[r2SCAN meta-GGA] tetragonal magnesium selenide (P42/mnm), [001]–[110] shear strain: +3.38%: computed Eg (direct) = 3.277 eV [expt.: unstrained MgSe (zinc blende, F-43m): band gap = 4.05 eV (300 K)]
[r2SCAN meta-GGA] tetragonal CdZn2BeSe4 (P-42m): computed Eg (direct) = 1.970 eV